{"formula": "t-ZrO2:Tm (P42/nmc) with 6.25% Tm on the cation sublattice and 1.56% charge-compensating V_O on the O sublattice", "case": "stress-free, one quasi-random Zr30Tm2O63 cell", "xc": "HSE", "remark": "the same calculation in r2SCAN+rVV10 missed its lab check", "mean static permittivity (at fixed strain)": 43.4, "lowest principal static permittivity (at fixed strain)": 20.7, "middle principal static permittivity (at fixed strain)": 53.5, "highest principal static permittivity (at fixed strain)": 55.8}
{"formula": "rutile TiO2 with 1 Sc_Ti and 1 Li_i per 16-f.u. cell", "case": "lowest arrangement found, stress-free, space group P1, the ideal rutile cell's axes a ≤ b, single domain at 0 K and fixed strain", "xc": "GGA-PBEsol", "remark": "the same calculation in r2SCAN+rVV10 missed its lab check; the rutile cell can't hold a distortion that may lower it; the cell is polar, so this may be a frozen ferroelectric's response; undoped rutile TiO2 comes out much too soft", "mean static permittivity": 213, "static permittivity along a": 175, "static permittivity along b": 178, "static permittivity along c": 285}
{"formula": "monoclinic (P21/c) HfO2 with Sr on 3.12% of the cation sites and Ta on 6.25% of the cation sites", "case": "stress-free, one quasi-random Hf29Ta2SrO64 cell", "xc": "GGA-PBEsol", "mean static permittivity (at fixed strain)": 19.0, "lowest principal static permittivity (at fixed strain)": 15.3, "middle principal static permittivity (at fixed strain)": 19.8, "highest principal static permittivity (at fixed strain)": 21.9}
{"formula": "tetragonal (P42/nmc) HfO2 with Y on 6.25% of the cation sites and W on 3.12% of the cation sites", "case": "stress-free, one quasi-random Hf29Y2WO64 cell", "xc": "r²SCAN+rVV10", "remark": "this method missed its lab check; the tetragonal cell is distorted, and is tetragonal only on average; functionals disagree widely", "mean static permittivity (at fixed strain)": 47.2, "lowest principal static permittivity (at fixed strain)": 20.3, "middle principal static permittivity (at fixed strain)": 56.6, "highest principal static permittivity (at fixed strain)": 64.7}
{"formula": "perovskite-phase KNbO3", "case": "(110) film at +2% biaxial strain, space group Cm, pseudocubic axes a ≤ b, single domain at 0 K and fixed strain", "xc": "r²SCAN+rVV10 with PBEsol's Born charges and ε∞", "remark": "this method missed its lab check; functionals disagree over twofold along one direction; functionals give different space groups; the cell is polar, so this may be a frozen ferroelectric's response; one mode may be slightly unstable", "mean static permittivity": 32.2, "static permittivity normal to the film": 41.4, "static permittivity along a": 37.8, "static permittivity along b": 37.8, "static permittivity along c": 20.9}
{"formula": "t-HfO2:Gd (P42/nmc) with 12.5% Gd on the cation sublattice and 3.12% charge-compensating V_O on the O sublattice", "case": "clamped to the polar phase's (111) plane at 0% biaxial strain, in its own lowest orientation, one quasi-random Hf28Gd4O62 cell", "xc": "DFT-LDA", "remark": "the same calculation in r2SCAN+rVV10 missed its lab check; the tetragonal cell is distorted, and is tetragonal only on average", "mean static permittivity (at fixed strain)": 31.6, "static permittivity normal to the film (at fixed strain, with its fourfold axis at about 55° to the film's normal)": 27.2, "lowest principal static permittivity (at fixed strain)": 26.9, "middle principal static permittivity (at fixed strain)": 29.8, "highest principal static permittivity (at fixed strain)": 38.2}
{"formula": "(Sc, V) co-doped monoclinic HfO2 (P21/c) with 3.12% Sc and 3.12% V on the cation sites", "case": "stress-free, one quasi-random Hf30ScVO64 cell", "xc": "r²SCAN", "mean static permittivity (at fixed strain)": 19.2, "lowest principal static permittivity (at fixed strain)": 15.2, "middle principal static permittivity (at fixed strain)": 20.2, "highest principal static permittivity (at fixed strain)": 22.3}
{"formula": "(001)-stacked superlattice of perovskite-structured SrTiO3 and SrZrO3", "case": "3 and 1 cation planes in turn, stress-free, space group Pc, pseudocubic axes a ≤ b, single domain at 0 K and fixed strain", "xc": "r²SCAN+rVV10 with PBEsol's Born charges and ε∞", "remark": "this method missed its lab check; the cell is polar, so this may be a frozen ferroelectric's response; its symmetry isn't settled; omits the quantum motion that keeps real SrTiO3 non-polar", "mean static permittivity": 97.1, "static permittivity normal to the layers": 89.2, "static permittivity along a": 101, "static permittivity along b": 101, "static permittivity along c": 89.2}
{"formula": "polar orthorhombic (Pca21) ZrO2 with Al on 6.25% of the cation sites and H on 3.12% of the anion sites", "case": "stress-free, one quasi-random Zr30Al2O62H2 cell", "xc": "r²SCAN", "mean static permittivity (at fixed strain)": 25.8, "static permittivity along the long axis a (at fixed strain)": 21.1, "static permittivity along b (at fixed strain)": 27.7, "static permittivity along the polar axis c (at fixed strain)": 28.6}
{"formula": "P21/c HfO2 with C substituting on 3.12% of anion sites, charge-balanced by O vacancies at 3.12% site concentration", "case": "stress-free, Hf32C2O60 cell", "xc": "DFT-LDA", "mean static permittivity (at fixed strain)": 17.3, "lowest principal static permittivity (at fixed strain)": 15.0, "middle principal static permittivity (at fixed strain)": 18.2, "highest principal static permittivity (at fixed strain)": 18.8}
{"formula": "tetragonal (P42/nmc) Hf0.5Zr0.5O2 with Al on 3.12% of the cation sites and P on 3.12% of the cation sites", "case": "stress-free, one quasi-random Hf15Zr15AlPO64 cell", "xc": "r²SCAN", "remark": "the same calculation in r2SCAN+rVV10 missed its lab check; the tetragonal cell is distorted, and is tetragonal only on average; the cell is held, and may deform if free", "mean static permittivity (at fixed strain)": 41.3, "lowest principal static permittivity (at fixed strain)": 21.4, "middle principal static permittivity (at fixed strain)": 47.2, "highest principal static permittivity (at fixed strain)": 55.3}
{"formula": "(111)-stacked superlattice of perovskite-structured BaTiO3 and CaTiO3", "case": "1 and 1 cation planes in turn, stress-free, space group R3, pseudocubic axes a ≤ b ≤ c, single domain at 0 K and fixed strain", "xc": "DFT-LDA", "remark": "the same calculation in r2SCAN+rVV10 missed its lab check; the cell is polar, so this may be a frozen ferroelectric's response", "mean static permittivity": 57.7, "static permittivity normal to the layers": 62.7, "static permittivity along a": 57.7, "static permittivity along b": 57.7, "static permittivity along c": 57.7}
{"formula": "CaTiO3 perovskite, Ca site shared with 1 Bi and 1 K per 8 formula units", "case": "lowest arrangement found, stress-free, space group Pmm2, pseudocubic axes a ≤ b ≤ c, single domain at 0 K and fixed strain", "xc": "r²SCAN+rVV10 with PBEsol's Born charges and ε∞", "remark": "this method missed its lab check; the perovskite cell's tilts and polarity may come from its cation order; a very soft mode makes the permittivity uncertain along one axis; functionals disagree over twofold along one direction; functionals give different space groups; the cell is polar, so this may be a frozen ferroelectric's response; r2SCAN+rVV10 overestimates undoped CaTiO3's permittivity", "mean static permittivity": 209, "static permittivity along a": 152, "static permittivity along b": 448, "static permittivity along c": 28.0}
{"formula": "Ruddlesden-Popper Sr5Ti4O13 with 1 La for Sr and 1 Al for Ti in 2 formula units", "case": "lowest arrangement found, stress-free, space group C2, the ideal Ruddlesden-Popper cell's axes a ≤ b, single domain at 0 K and fixed strain", "xc": "DFT-LDA", "remark": "the same calculation in r2SCAN+rVV10 missed its lab check; a very soft mode makes the permittivity uncertain along one axis; functionals disagree on whether it's polar; the cell is polar, so this may be a frozen ferroelectric's response; its symmetry isn't settled", "mean static permittivity": 100, "static permittivity along a": 163, "static permittivity along b": 104, "static permittivity along c": 33.2}
{"formula": "(Sr, Nb) co-doped monoclinic ZrO2 (P21/c) with 6.25% Sr and 12.5% Nb on the cation sites", "case": "stress-free, one quasi-random Zr26Nb4Sr2O64 cell", "xc": "GGA-PBEsol", "mean static permittivity (at fixed strain)": 22.6, "lowest principal static permittivity (at fixed strain)": 17.9, "middle principal static permittivity (at fixed strain)": 24.0, "highest principal static permittivity (at fixed strain)": 25.9}
{"formula": "(Sc, Sb) co-doped rutile TiO2 with 1 Sc and 1 Sb on Ti sites in 16 formula units", "case": "lowest arrangement found, stress-free, space group Fmm2, the ideal rutile cell's axes a ≤ b, single domain at 0 K and fixed strain", "xc": "GGA-PBEsol", "remark": "the same calculation in r2SCAN+rVV10 missed its lab check; a very soft mode makes the permittivity uncertain along one axis; functionals disagree over twofold along one direction; functionals disagree on whether it's polar; the cell is polar, so this may be a frozen ferroelectric's response; undoped rutile TiO2 comes out much too soft", "mean static permittivity": 520, "static permittivity along a": 670, "static permittivity along b": 670, "static permittivity along c": 214}
{"formula": "perovskite CaTiO3 with 1 Pb for Ca in 8 formula units", "case": "stress-free, space group Pm, pseudocubic axes a ≤ b ≤ c, single domain at 0 K and fixed strain", "xc": "GGA-PBEsol", "remark": "the same calculation in r2SCAN+rVV10 missed its lab check; the perovskite cell's tilts and polarity may come from its cation order; the cell is polar, so this may be a frozen ferroelectric's response; r2SCAN+rVV10 overestimates undoped CaTiO3's permittivity", "mean static permittivity": 287, "static permittivity along a": 470, "static permittivity along b": 226, "static permittivity along c": 164}
{"formula": "perovskite-type SrZrO3 with 1 Zr and 1 vacancy, both on the Sr sublattice, per 8 formula units", "case": "lowest arrangement found, stress-free, space group Pmm2, pseudocubic axes a ≤ b ≤ c, single domain at 0 K and fixed strain", "xc": "r²SCAN+rVV10 with PBEsol's Born charges and ε∞", "remark": "this method missed its lab check; the cell is polar, so this may be a frozen ferroelectric's response", "mean static permittivity": 33.5, "static permittivity along a": 43.2, "static permittivity along b": 29.0, "static permittivity along c": 28.4}
{"formula": "monoclinic P21/c Hf0.5Zr0.5O2 with 6.25% cation-site Pr doping and 1.56% of O sites vacant for charge compensation", "case": "stress-free, one quasi-random Hf15Zr15Pr2O63 cell", "xc": "r²SCAN+rVV10", "mean static permittivity (at fixed strain)": 18.7, "lowest principal static permittivity (at fixed strain)": 15.6, "middle principal static permittivity (at fixed strain)": 19.5, "highest principal static permittivity (at fixed strain)": 21.1}
{"formula": "(001) MgO/ZnO superlattice in the rock-salt structure", "case": "1 and 1 cation planes in turn, stress-free, space group P4/mmm, pseudocubic axes a ≤ b, single domain at 0 K and fixed strain", "xc": "DFT-LDA", "remark": "not checked against measurements; r2SCAN+rVV10 misses the rise in permittivity seen in real (Be,Mg)O films", "mean static permittivity": 15.2, "static permittivity normal to the layers": 14.8, "static permittivity along a": 15.4, "static permittivity along b": 15.4, "static permittivity along c": 14.8}
{"formula": "P42/nmc Hf0.5Zr0.5O2 containing 3.12 cation% Sr, compensating O vacancies on 1.56% and further uncompensated O vacancies on 1.56% of the O sites", "case": "stress-free, one quasi-random Zr16Hf15SrO62 cell", "xc": "HSE", "remark": "the same calculation in r2SCAN+rVV10 missed its lab check; the tetragonal cell is distorted, and is tetragonal only on average; linear only in small fields", "mean static permittivity (at fixed strain)": 35.2, "lowest principal static permittivity (at fixed strain)": 23.0, "middle principal static permittivity (at fixed strain)": 34.4, "highest principal static permittivity (at fixed strain)": 48.1}
{"formula": "antimony- and nitrogen-doped TiO2 anatase (1 Sb in place of titanium and 1 N in place of oxygen in 16 formula units)", "case": "lowest arrangement found, stress-free, space group Pm, the ideal anatase cell's axes a ≤ b, single domain at 0 K and fixed strain", "xc": "DFT-LDA", "remark": "the same calculation in r2SCAN+rVV10 missed its lab check", "mean static permittivity": 40.4, "static permittivity along a": 47.0, "static permittivity along b": 48.4, "static permittivity along c": 25.9}
{"formula": "t-ZrO2:Pr (P42/nmc) with 18.8% Pr on the cation sublattice and 4.69% charge-compensating V_O on the O sublattice", "case": "stress-free, one quasi-random Zr26Pr6O61 cell", "xc": "r²SCAN", "remark": "the same calculation in r2SCAN+rVV10 missed its lab check; the tetragonal cell is distorted, and is tetragonal only on average; nearer to cubic than to tetragonal", "mean static permittivity (at fixed strain)": 32.9, "lowest principal static permittivity (at fixed strain)": 28.5, "middle principal static permittivity (at fixed strain)": 31.7, "highest principal static permittivity (at fixed strain)": 38.5}
{"formula": "layered perovskite Sr4Ti3O10 (Ruddlesden-Popper type) with Pb occupying 1 of the Sr sites in every 2 formula units", "case": "stress-free, space group P1, the ideal Ruddlesden-Popper cell's axes a ≤ b, single domain at 0 K and fixed strain", "xc": "DFT-LDA", "remark": "the same calculation in r2SCAN+rVV10 missed its lab check; functionals disagree over twofold along one direction; the cell is polar, so this may be a frozen ferroelectric's response", "mean static permittivity": 151, "static permittivity along a": 224, "static permittivity along b": 177, "static permittivity along c": 52.1}
{"formula": "Zn-substituted perovskite BaZrO3 (1 Zn on Ba sites per 8 formula units)", "case": "stress-free, space group P1, pseudocubic axes a ≤ b ≤ c, single domain at 0 K and fixed strain", "xc": "GGA-PBEsol", "remark": "the same calculation in r2SCAN+rVV10 missed its lab check; the cell is polar, so this may be a frozen ferroelectric's response", "mean static permittivity": 38.2, "static permittivity along a": 38.9, "static permittivity along b": 38.9, "static permittivity along c": 36.9}
{"formula": "tetragonal (P42/nmc) HfO2 with Li on 6.25% of the cation sites and compensating vacancies on 4.69% of the O sites", "case": "stress-free, one quasi-random Hf30Li2O61 cell", "xc": "r²SCAN", "remark": "the same calculation in r2SCAN+rVV10 missed its lab check; the tetragonal cell is distorted, and is tetragonal only on average", "mean static permittivity (at fixed strain)": 27.9, "lowest principal static permittivity (at fixed strain)": 23.5, "middle principal static permittivity (at fixed strain)": 27.6, "highest principal static permittivity (at fixed strain)": 32.7}
{"formula": "polar Pca2₁ phase of Hf0.25Zr0.75O2 with 6.25 cat.% La and compensating vacancies on 1.56% of O sites", "case": "stress-free, one quasi-random Zr23Hf7La2O63 cell", "xc": "HSE", "mean static permittivity (at fixed strain)": 25.1, "static permittivity along the long axis a (at fixed strain)": 21.8, "static permittivity along b (at fixed strain)": 26.1, "static permittivity along the polar axis c (at fixed strain)": 27.2}
{"formula": "monoclinic (P21/c) ZrO2 with N on 1.56% of the anion sites and Cl on 1.56% of the anion sites", "case": "stress-free, Zr32O62NCl cell", "xc": "DFT-LDA", "mean static permittivity (at fixed strain)": 19.9, "lowest principal static permittivity (at fixed strain)": 16.4, "middle principal static permittivity (at fixed strain)": 20.8, "highest principal static permittivity (at fixed strain)": 22.5}
{"formula": "(La, Mo) co-doped monoclinic Hf0.5Zr0.5O2 (P21/c) with 12.5% La and 6.25% Mo on the cation sites", "case": "stress-free, one quasi-random Hf13Zr13La4Mo2O64 cell", "xc": "HSE", "remark": "the monoclinic phase is strongly distorted", "mean static permittivity (at fixed strain)": 27.3, "lowest principal static permittivity (at fixed strain)": 18.8, "middle principal static permittivity (at fixed strain)": 30.4, "highest principal static permittivity (at fixed strain)": 32.6}
{"formula": "(La, Mo) co-doped monoclinic ZrO2 (P21/c) with 12.5% La and 6.25% Mo on the cation sites", "case": "stress-free, one quasi-random Zr26La4Mo2O64 cell", "xc": "GGA-PBEsol", "remark": "the monoclinic phase is strongly distorted", "mean static permittivity (at fixed strain)": 28.8, "lowest principal static permittivity (at fixed strain)": 21.2, "middle principal static permittivity (at fixed strain)": 29.8, "highest principal static permittivity (at fixed strain)": 35.4}